{"compound": "C on Si's site near the interface of nitrided SiO2 on 4H-SiC(11-20)", "system": "2.3 Å into the 4H-SiC from interface 2, at a site bonded to 3 C + 1 N", "method": "HSE06", "remark": "one site in one model; one charge is only metastable; this method missed its lab check", "Et − Ev (0/-1), a-SiO₂ [eV]": 5.88, "Ec − E(0/-1), amorphous SiO₂ [eV]": 1.59, "defect level (-1/-2) above EV of 4H-SiC [eV]": 3.34, "depth of the -1/-2 charge transition level below the conduction band edge of 4H-SiC [eV]": -0.20, "Et − Ev (-1/-2), a-SiO₂ [eV]": 5.93, "Ec − E(-1/-2), amorphous SiO₂ [eV]": 1.54}
{"compound": "SiO2 on Si(001) (model 3)", "system": "Si dangling bond (backed by three Si, a model of the Pb1 centre) near the interface, 1.1 Å into the Si from interface 1", "method": "HSE06", "remark": "one site in one model; this method failed its lab check", "Et − Ev (0/-1), a-SiO₂ [eV]": 4.50, "Ec − E(0/-1), amorphous SiO₂ [eV]": 2.97}
{"compound": "an O vacancy near the interface of amorphous SiO2 on amorphous InGaZnO4", "system": "2.2 Å into the amorphous InGaZnO4 from interface 2, at a site bonded to 1 Ga + 2 Zn", "method": "HSE06", "remark": "one site in one model; one charge is only metastable; the glass itself may hold the carrier; the defect moves or rebonds away from this site; not converged with the cell's size; an unsure charge correction; a lower structure may be missing; this method missed its lab check", "Et − Ev (+2/0), a-SiO₂ [eV]": 3.93, "Ec − E(+2/0), amorphous SiO₂ [eV]": 3.54}